Calculated properties

- CsCl-type LiPd (Pm-3m): PBE (remark: doubtful) ρ 7.036 g/cm³